Computed values

At the scalar-relativistic MP2 level, an isolated pair of neutral Mn and La atoms (lowest electronic state found, relative to the separate atoms) (remark: not checked against measurements) shows an interaction energy (0.9 Å apart) of 230.0 eV, an interaction energy (1 Å apart) of 135.8 eV and an interaction energy (1.1 Å apart) of 80.67 eV.

According to scalar-relativistic CCSD(T), an isolated neutral Ti–Ta atom pair (zero of energy at infinitely separated atoms, lowest electronic state obtained) (remark: not checked against measurements; lacks spin-orbit coupling, which matters here) has an interaction energy (1.1 Å apart) of 78.50 eV, an interaction energy (1.2 Å apart) of 47.23 eV, an interaction energy (1.3 Å apart) of 27.53 eV, an interaction energy (1.4 Å apart) of 15.23 eV and an interaction energy (1.5 Å apart) of 7.578 eV.